Computed values

crystal, symmetry, method, V/N [Å³ per atom]
tetragonal Br2 Cl2 Cu1 In1 Tl1, "I4mm, no. 107", WC, 26